DFT results

GGA-PBEsol gives V3W (P4/mmm) a near-Fermi-level density of states (DOS, window half-width ≈ 0.4 eV) of 1.315 states/eV per atom.
OFR2 predicts that a nitrogen substitutional on oxygen (N_O) in Li8NbO6 (R-3) (8.33% N-doped) has a near-Fermi-level density of states (DOS, window half-width ≈ 0.4 eV) of 0.282 states/eV per atom.